1. half-Heusler TiRhSb: LDA enthalpy of formation -0.86 eV per atom
2. Ag1 Sb2 Y1 (P4/nmm): LAK (remark: doubtful: it includes the strain energy of another functional's geometry) enthalpy of formation -0.53 eV per atom